PET-OMat-S (machine-learned potential) predicts that Mn$_8$CoNi$_3$Al$_4$ (P$\bar{4}$3m) has a formation energy of -0.28 eV per atom.
r²SCAN+rVV10 predicts that Ni$_3$Pb (Pm$\bar{3}$m) has a computed band gap of 0.00 eV.
PBEsol predicts that a neutral Ga vacancy (site 3 of 3) in La$_2$Au$_3$ZnGa$_4$ (P$\bar{4}$m2) (30-atom simulation cell) has a density of states within about 0.4 eV of the Fermi level of 0.533 states/eV per atom.
HSE12s gives a (100)-oriented surface of tetragonal CsSrCl$_3$ (7.8-Å-thick slab) an ionization potential of 7.80 eV.
WC gives a Pt-on-Li substitution (site 3 of 3) in β-Li$_3$TaO$_4$ (1/12 substitution) a net spin moment of the cell of 1 μB and a largest spin moment on one atom of 0.625 μB.
vdW-DF3-opt1 predicts that the (100) surface of CaMgPd (Pnma) (14.5 Å film) has a work function of 3.94 eV.
r2SCAN gives a (110)-oriented surface of Nb$_5$Mo$_3$ (P4/mmm) (11.3-Å-thick slab) a surface energy of 2.58 J/m².
r2SCAN predicts that a (100)-oriented surface of SrInAlTe$_4$ (P4/nbm) (12.4-Å-thick slab) has an ionization potential of 5.78 eV.
r2SCAN predicts that a (11$\bar{2}$0)-oriented surface of YScAu$_2$Ge$_2$ (P3m1) (4.4-Å-thick slab) has a surface energy of 1.26 J/m².
PBEsol gives a Zr-on-Ba substitution in BaTa$_4$O$_6$ (P4/mmm) (1/4 substitution) (remark: doubtful: a missing or small moment may come from starting with too little spin, or none) a density of states within about 0.4 eV of the Fermi level of 0.283 states/eV per atom.
HSE06 gives Ta (Fd-3m) a density of states within about 0.4 eV of the Fermi level of 0.980 states/eV per atom.
optB88-vdW gives an Y-on-Pt substitution in cooperite (PtS) (1/16 substitution) (remark: doubtful: it includes the strain energy of another functional's geometry) a substitution energy of -3.02 eV.